r2SCAN run on Mn₃MoV₂ [P4/mmm, No. 123] (remark: metallic, and in good metals electrons carry most of the heat) finished: minimum lattice thermal conductivity = 1.0 W/(m K)